DFT results

| Compound | Symmetry | Case | Method | Remark | Result |
|---|---|---|---|---|---|
| amorphous In-Ga-Zn-O (In:Ga:Zn = 2:1:3) | - | Ga atom (neighbours O at 1.87, 1.93, 1.95, 1.96 and 1.98 Å; nearest metal Zn at 2.87 Å), undefected host, quenched structure no. 3 | HSE06 ΔSCF on r2SCAN geometries | not checked against measurements; a learned potential made the glass | Ga 2p XPS binding energy shift vs. the mean over Ga atoms in the defect-free film -0.23 eV |
| isolated slab with 4 metal-atom layers built from bulk ferroelectric Pca21 Hf0.5Zr0.5O2 in the (011) orientation | - | c-axis polarization, alternating hafnium and zirconium planes, uptake of 1 OH⁻ per 37 Å² on the positive face and as many H⁺ on the negative face | r2SCAN+rVV10 | not checked against measurements; the bare film is only metastable | H2O adsorption energy per pair of charges placed on the faces, relative to the clean slab (negative if exothermic) -3.421 eV |
| luzonite Ga3AlAs4 | P-43m | Pb on Al's site, an ordered alloy | HSE | spin-orbit coupling matters here, and is left out; this method missed its lab check | trap level Et − Ev (0/+) 1.46 eV; donor ionization energy (0/+) 0.21 eV |
| amorphous Ga-Zn-O with Ga:Zn = 5:1 | - | O atom (bonded to 3 Ga at 1.87 to 1.91 Å), undefected host, quenched structure no. 3 | r²SCAN | such values missed their lab check; a learned potential made the glass; the sign means little, as η is near 1 | nuclear quadrupole coupling constant C_Q of ¹⁷O 3.71 MHz; asymmetry ηQ of the quadrupole coupling tensor 0.95 |
| MoO2Cl2 on F-terminated TiN(111), with a full F layer occupying the next N layer's sites | - | molecular adsorption, coverage 1.08 nm⁻² | r2SCAN+rVV10 | not checked against measurements; partly dissociated, with a bond stretched by over 18%; an idealized termination; at best metastable, as a reacted form is lower in r2SCAN+rVV10; a bond of the surface opens | ΔE_ads (negative means binding) -0.79 eV |
| CoSi2(001)/Pca2_1-Hf0.5Zr0.5O2(001)/CoSi2(001) junction in short circuit with Si termination of both electrodes | - | 8 cation planes thick, ordered alloy, fluorite-type CoSi2 strained to fit the film, abrupt single-domain model, polarization counted from cubic fluorite, with 1/2 O removed and 1/2 N added for each outermost cation at its top interface, polarized toward the top interface | TASK on r2SCAN+rVV10 geometries | the same calculation in HSE06 missed its lab check; the electrode is strained by up to 5.1% | electron Schottky barrier height with polarization pointing away from the interface 1.94 eV; φBn at the interface where P points from the film into the electrode 2.43 eV; hole SBH at the interface on the tail side of the polarization vector 3.38 eV; p-type Schottky barrier with polarisation pointing towards the interface 2.89 eV |
| the reaction Ir(Me-amd)(CO)2* → Ir(CO)2* + Me-amd* on Ir(111) precovered with 7.4 Si per nm² | - | 1.61 nm² cell, Me-amd: N,N'-dimethylacetamidinate | harmonic transition-state theory on rev-vdW-DF2 | this method missed its lab check on clean surfaces' barriers; the surface itself rearranges; the barrier may be far too high, as the path may not begin at the reactant's lowest pose; the path may rise further; only an estimate, as no saddle converged; may be too fast, as any rise to the separated fragments isn't counted | log10 of the forward rate constant in s⁻¹ at 200 °C -1.0; log10 of the forward rate constant in s⁻¹ at 300 °C 1.6; log10 of the forward rate constant in s⁻¹ at 400 °C 3.4 |
| gas-phase dissociation Y(iPr-fmd)3 → Y(iPr-fmd)2 + iPr-fmd | - | iPr-fmd: N,N'-diisopropylformamidinato | B2GP-PLYP-D3(BJ)//ωB97X-D3(BJ) | not checked against measurements | bond dissociation energy at 0 K 5.54 eV |
| hydroxylated rutile SnO2(110) with terminal OH at 4.7 nm⁻² and bridging OH at 4.7 nm⁻² | - | reaction O-Sn(tBu)(NMe2)2* + H2O → O-Sn(tBu)(NMe2)(OH)* + HNMe2 (co-reactant's ligand exchange; following O-H* + Sn(tBu)(NMe2)3 → O-Sn(tBu)(NMe2)2* + HNMe2; the grafted Sn is bonded to one O of the surface), lateral cell area of 1.29 nm² | transition-state theory on r2SCAN+rVV10 | this method missed its lab check on barriers; a lower path may exist; sensitive to the slab's thickness | log10 of the rate coefficient in s⁻¹ for crossing the barrier out of the adsorbed state at 300 °C 9.7; log10 of the rate coefficient in s⁻¹ for crossing the barrier out of the adsorbed state at 400 °C 10.3 |
| trivalent silicon defect bonded to three carbon atoms near the interface of SiO2 on the polar faces of 4H-SiC | - | 0.8 Å into the 4H-SiC from interface 1, the Si face, (0001), of 4H-SiC against SiO2, total charge +1, reaction: Si-H → H in one of that atom's back bonds | HSE | one path at one site in one model; this method missed its lab check | reverse barrier 0.09 eV |
| amorphous Ga-Zn oxide (Ga:Zn = 1:1) | - | nearest metal to an H on metal at an O vacancy holding two H (charge +2) | LAK on r2SCAN geometries | such values missed their lab check; a learned potential made the glass; some sites include a lasting rearrangement of the glass | mean absolute ⁷¹Ga quadrupolar coupling constant C_Q over 7 sites where that atom is Ga 16.5 MHz; smallest absolute ⁷¹Ga NQCC (C_Q) across 7 sites where that atom is Ga 10.2 MHz; greatest absolute value of e²qQ/h (C_Q) for ⁷¹Ga among 7 such sites occupied by gallium 25.8 MHz; 1σ scatter in the magnitude of C_Q(⁷¹Ga) over 7 sites occupied by Ga 5.4 MHz |
| α-quartz SiO2 | - | complex of a vacant silicon site and a phosphorus atom occupying a silicon lattice site (VSi–PSi), N↑ − N↓ equivalent to 2 μB at q = +1 and 1 μB at q = 0 | r²SCAN | one vibration describes it poorly; from an extrapolated curve; such barriers missed their lab check, and real ones can be far lower | height of the crossing point above the initial-state minimum in the configuration coordinate diagram, hole capture at q = 0 0.03 eV |